Computed values

Q: What does PBE+rVV10L give for technetium(001) surface in Fm-3m, no. 225 (11.6-Å-thick slab) (remark: doubtful: it includes the strain energy of another functional's geometry)?
A: The surface energy is 3.39 J m-2.

Q: What does HSE03 give for the As_S defect in a sheet of germanium(II) sulfide (1 out of 16)?
A: The computed largest energy gap near the Fermi level is 1.196 eV, the computed gap between the highest occupied and lowest unoccupied levels is 0.000 eV and the highest spin magnetic moment among all atomic sites is 0.131 Bohr magnetons.

Task: estimate the optB86b-vdW result for ordered Cd0.5Hg0.5Te(11-20) surface in P3m1, no. 156 (9.2-Å-thick slab) (remark: doubtful: it includes the strain energy of another functional's geometry).
Answer: surface energy 0.27 J m-2

Q: What does DFT-PBEsol give for Ge1 O4 Ti1(001) surface in P-421m, no. 113 (11.8-Å-thick slab)?
A: The nearest-neighbor distance averaged over all atoms is 1.851 Å, the film thickness t from the outermost nuclear positions is 10.33 Å and the shortest interatomic distance is 1.817 Å.

Q: What does HSE06@PBE give for Ag2 Ge1 S3(010) surface in Cmc21, no. 36 (10.6-Å-thick slab)?
A: The E_vac − E_VBM is 6.44 eV.

Q: What does DFT-PBEsol give for the N_i[0] defect in ordered Ge0.5Si2.5N4 in I-4, no. 82 (supercell of 28 atoms)?
A: The computed largest energy gap near the Fermi level is 1.617 eV and the computed gap between the highest occupied and lowest unoccupied levels is 0.135 eV.

Task: estimate the AM05 result for Au1 Cu1 In2(10-10) surface in P-3m1, no. 164 (3.6-Å-thick slab) (remark: doubtful).
Answer: electronic density of states near the Fermi level (within about 0.2 eV) 0.603 states/eV per atom

Task: estimate the MACE-MPA-0 (machine-learned potential) result for the (001) surface of cubic Na3SbSe4 in I-43m (18.5 Å film).
Answer: surface energy 0.20 J m-2

Task: estimate the DFT (LDA) result for a 2D form of Cd1 O4 Pb3 in P4mm, no. 99 (2-layer slab).
Answer: E_vac − E_VBM 4.32 eV

Q: What does DFT-PBE give for the V_S[0] defect (site 3 of 6) in a sheet of Bi3 S6 Sb1 (30-atom supercell, referenced to the pure elements)?
A: The defect formation enthalpy ΔHf is 1.16 eV.

Q: What does revPBE+D3(BJ) give for the C_N defect (next to 3 Ge and 1 Si) in ordered Ge1.5Si1.5N4 in R-3m, no. 166 (1 out of 16) (remark: doubtful: it includes the strain energy of another functional's geometry)?
A: The substitution energy E_sub is 3.45 eV.

Task: estimate the DFT-r2SCAN result for the (110) surface of IrSn4 in Ccce (11.3 Å film).
Answer: workfunction 4.25 eV

Task: estimate the r2SCAN+rVV10 result for a 2D form of ordered W0.25Mo0.75S2 in Cm, no. 8 (2-layer slab) (remark: doubtful).
Answer: E_vac − E_VBM 5.59 eV

Q: What does DFT-PBEsol give for the (100) surface of Ag2InN2I in I-4m2 (4.3 Å film)?
A: The surface energy is 0.63 J m-2.

Task: estimate the DFT-r2SCAN result for ordered Mg0.5Zn0.5O(11-20) surface in P-6m2, no. 187 (3.5-Å-thick slab).
Answer: surface energy 1.21 J m-2

Q: What does PBE+D3(BJ) give for a 2D form of ε-gallium monoselenide (4-layer slab)?
A: The hole effective mass mh* harmonically averaged over directions is 1.789 m0.

Q: What does DFT-PBE give for Au2 Cu1(0001) surface in P-3m1, no. 164 (20.1-Å-thick slab)?
A: The nearest-neighbor distance averaged over all atoms is 2.692 Å, the film thickness t from the outermost nuclear positions is 17.62 Å and the shortest interatomic distance is 2.688 Å.

Q: What does SevenNet-l3i5+D3(BJ) (machine-learned potential) give for the V_Ag[0] defect in cubic disilver oxide in Pn-3m, no. 224 (24-site supercell, μ_Ag at the Ag-rich limit)?
A: The defect formation enthalpy ΔHf is 0.41 eV.

Q: What does r2SCAN+D3(BJ) give for a 2D form of Ge1 Sn2 Te6?
A: The electronic density of states near the Fermi level (within about 0.4 eV) is 0.483 states/eV per atom.

Q: What does DFT-PBE give for the V_Sr[0] defect (17-fold site) in Sb4 Sr3 Zn4 in C2/m, no. 12 (33-atom supercell, referenced to the pure elements) (remark: doubtful: it includes the strain energy of another functional's geometry)?
A: The defect formation enthalpy ΔHf is 1.30 eV.

Task: estimate the DFT-PBE result for a (001) thin film of titanium monosilicide (thickness ≈ 10 Å, Sn substituted for the outermost Si).
Answer: electronic density of states near the Fermi level (within about 0.2 eV) 0.580 states/eV per atom, spin polarization near EF -7.07 % and highest spin magnetic moment among all atomic sites 0.469 Bohr magnetons

Measurements on undoped Si3N4 (amorphous) find a band gap of 5.0 eV (298 K).
Task: estimate the PBE+D3(BJ) result for Ge substituting for Si in willemite-II Si3N4 in I-43d (1 in 12).
Answer: computed largest energy gap near the Fermi level 3.735 eV and computed gap between the highest occupied and lowest unoccupied levels 3.735 eV

Task: estimate the DFT-PBEsol result for Cu3 Se3 Ta1 Te1 in R3m, no. 160.
Answer: ΔEf -0.42 eV per atom

Task: estimate the mBJ result for the V_Al[0] defect (6-fold site) in Al3 O6 Y1 in C2/m, no. 12 (supercell of 30 atoms).
Answer: computed largest energy gap near the Fermi level 4.571 eV and computed gap between the highest occupied and lowest unoccupied levels 0.000 eV